Relaxed structures from a DFT study of S on Se's site beside a vacancy of Se across the layer in free-standing monolayer 2H-WSe2

They can include metastable forms and reference structures, such as a clean host or a free molecule. Learned potentials proposed many of the starting structures, and made any amorphous part.

A slab (SSe70W36), relaxed in rev-vdW-DF2:
107
Lattice="19.8263 0 0 -9.9132 17.1701 0 0 0 19" pbc="T T F"
Se 6.572 1.907 7.81
Se 9.913 1.906 7.8
Se 13.255 1.907 7.81
Se 4.931 4.754 7.808
Se 8.252 4.764 7.793
Se 11.574 4.764 7.793
Se 14.896 4.754 7.809
Se -3.286 7.599 7.81
Se 0 7.583 7.829
Se 3.286 7.599 7.81
Se 6.6 7.626 7.793
Se 9.913 7.631 7.787
Se 13.227 7.626 7.793
Se -4.956 10.493 7.8
Se -1.65 10.479 7.809
Se 1.651 10.479 7.809
Se 4.956 10.493 7.8
Se 8.261 10.503 7.793
Se 11.566 10.503 7.793
Se -6.627 13.386 7.81
Se -3.315 13.362 7.809
Se 0 13.354 7.808
Se 3.315 13.362 7.809
Se 6.627 13.386 7.81
Se 9.913 13.384 7.809
Se -4.998 16.239 7.829
Se -1.664 16.221 7.809
Se 1.665 16.221 7.809
Se 4.998 16.24 7.83
Se 3.186 1.91 7.858
Se 16.64 1.909 7.858
Se -1.595 4.665 7.858
Se 1.595 4.665 7.858
Se -8.322 16.317 7.858
Se 8.322 16.317 7.858
W 3.266 0.022 9.533
W 6.593 0.005 9.493
W 9.913 0.001 9.483
W 13.233 0.005 9.493
W 16.56 0.022 9.533
W 4.921 2.86 9.5
W 8.25 2.859 9.477
W 11.577 2.859 9.477
W 14.905 2.86 9.5
W -3.285 5.693 9.5
W 0 5.679 9.533
W 3.285 5.693 9.5
W 6.599 5.718 9.476
W 9.913 5.721 9.468
W 13.227 5.718 9.476
W -4.949 8.576 9.477
W -1.649 8.568 9.493
W 1.649 8.568 9.493
W 4.949 8.576 9.477
W 8.259 8.585 9.468
W 11.567 8.585 9.469
W -3.306 11.445 9.483
W 0 11.442 9.487
W 3.306 11.445 9.483
W -6.612 11.457 9.477
W 6.612 11.457 9.477
W 9.913 11.457 9.476
W -8.277 14.34 9.5
W -4.969 14.319 9.493
W -1.656 14.31 9.487
W 1.656 14.31 9.487
W 4.969 14.319 9.493
W 8.277 14.339 9.5
W 0 0.149 9.58
W -1.523 2.786 9.579
W 1.522 2.786 9.579
Se 9.913 7.631 11.147
S 0 1.908 11.194
Se 3.266 1.929 11.212
Se 6.597 1.914 11.168
Se 9.913 1.913 11.156
Se 13.229 1.915 11.168
Se 16.561 1.929 11.213
Se -1.652 4.725 11.212
Se 1.652 4.725 11.212
Se 4.954 4.768 11.17
Se 8.26 4.77 11.152
Se 11.566 4.77 11.152
Se 14.872 4.768 11.17
Se -3.305 7.617 11.168
Se 0 7.622 11.183
Se 3.305 7.617 11.168
Se 6.609 7.63 11.152
Se 13.217 7.63 11.152
Se -4.961 10.49 11.156
Se -1.655 10.488 11.165
Se 1.655 10.488 11.165
Se 4.961 10.489 11.156
Se 8.262 10.493 11.152
Se 11.564 10.493 11.152
Se -6.621 13.361 11.168
Se -3.309 13.354 11.165
Se 0 13.354 11.165
Se 3.309 13.354 11.166
Se 6.621 13.36 11.168
Se 9.913 13.357 11.17
Se -8.299 16.238 11.212
Se -4.964 16.22 11.183
Se -1.655 16.22 11.165
Se 1.655 16.22 11.166
Se 4.964 16.22 11.184
Se 8.299 16.238 11.213

A slab (SSe70W36, charge -1, net moment 1 μB), relaxed in rev-vdW-DF2:
107
Lattice="19.8263 0 0 -9.9132 17.1701 0 0 0 19" pbc="T T F"
Se 3.186 1.881 7.826
Se 6.571 1.9 7.789
Se 9.915 1.906 7.783
Se 13.259 1.911 7.797
Se 1.574 4.646 7.844
Se -1.608 4.685 7.837
Se 4.917 4.746 7.786
Se 8.248 4.761 7.773
Se 11.574 4.765 7.78
Se 14.895 4.758 7.806
Se -3.288 7.603 7.801
Se -0.004 7.586 7.814
Se 3.277 7.596 7.785
Se 6.595 7.624 7.772
Se 9.912 7.631 7.771
Se 13.226 7.627 7.781
Se -4.953 10.494 7.787
Se -1.649 10.48 7.793
Se 1.651 10.482 7.788
Se 4.956 10.494 7.779
Se 8.261 10.505 7.775
Se 11.567 10.504 7.778
Se -6.62 13.383 7.797
Se -3.31 13.36 7.794
Se 0.004 13.355 7.789
Se 3.319 13.366 7.787
Se 6.632 13.394 7.79
Se 9.917 13.389 7.797
Se -4.984 16.229 7.812
Se -1.658 16.218 7.791
Se 1.671 16.223 7.79
Se 5.008 16.248 7.814
Se -8.288 16.303 7.821
Se 16.649 1.937 7.86
Se 8.357 16.333 7.862
W 8.255 8.585 9.447
W 6.601 -0.001 9.476
W 9.918 0 9.464
W 13.236 0.006 9.476
W 16.564 0.034 9.518
W 1.5 2.727 9.535
W 4.916 2.849 9.476
W 8.246 2.855 9.456
W 11.575 2.859 9.462
W 14.899 2.865 9.497
W -3.289 5.705 9.497
W -0.021 5.69 9.519
W 3.275 5.69 9.476
W 6.592 5.713 9.452
W 9.908 5.72 9.45
W 13.222 5.722 9.466
W -4.951 8.58 9.465
W -1.648 8.575 9.48
W 1.647 8.573 9.472
W 4.942 8.574 9.453
W 11.565 8.587 9.453
W -3.302 11.446 9.469
W 0.003 11.444 9.468
W 3.306 11.449 9.46
W -6.61 11.456 9.463
W 6.611 11.462 9.455
W 9.915 11.458 9.459
W -8.266 14.338 9.487
W -4.959 14.315 9.48
W -1.65 14.309 9.47
W 1.66 14.312 9.466
W 4.971 14.322 9.472
W 8.28 14.34 9.487
W -6.629 17.168 9.519
W 0.084 0.134 9.572
W -1.552 2.856 9.601
Se 6.592 1.912 11.147
Se 9.91 1.912 11.136
Se 4.942 4.761 11.141
Se 8.251 4.768 11.129
Se 11.559 4.77 11.136
Se 3.299 7.611 11.144
Se 6.601 7.626 11.126
Se 9.906 7.631 11.127
Se 13.213 7.634 11.139
Se -4.959 10.493 11.142
Se 1.659 10.491 11.144
Se 4.96 10.488 11.131
Se 8.259 10.493 11.13
Se 11.562 10.494 11.136
Se 0.007 13.355 11.146
Se 3.314 13.356 11.144
Se 6.621 13.364 11.149
Se -1.647 16.219 11.148
Se 1.659 16.22 11.147
S -0.022 1.905 11.175
Se 3.26 1.922 11.184
Se 13.223 1.913 11.156
Se 16.542 1.925 11.213
Se 1.641 4.705 11.173
Se -1.661 4.768 11.229
Se 14.864 4.774 11.164
Se -3.307 7.63 11.158
Se 0.004 7.627 11.169
Se -1.649 10.492 11.151
Se -6.614 13.356 11.154
Se -3.301 13.353 11.151
Se 9.914 13.357 11.153
Se -8.272 16.219 11.216
Se -4.949 16.214 11.174
Se 4.974 16.224 11.163
Se 8.306 16.244 11.189
